DFT results

According to the Boltzmann equation for a metal (on r2SCAN's electron-phonon coupling, with PBEsol's spin-orbit correction), trigonal K5Na2Ca2Te3 in P-3m1 (spin-orbit: if heavy) has a phonon contribution to the electrical resistivity at 300 K at the r2SCAN level, with any spin-orbit coupling (SOC) correction included of 12.98 μΩ-cm, a phonon contribution to the resistivity at T = 300 K along the best-conducting axis of 8.67 μΩ-cm, an electrical resistivity anisotropy ratio (max/min) of 258.29, a conduction-electron mean free path at 300 K calculated with r2SCAN plus any correction for spin-orbit interaction of 29.8 nm, a r2SCAN Drude scattering time τ of electrons at 300 K, including any SOC correction of 51.9 fs and a 300 K resistivity of 8-nm-wide square nanowires from r2SCAN, corrected for spin-orbit interaction where applicable of 29.7 μΩ-cm.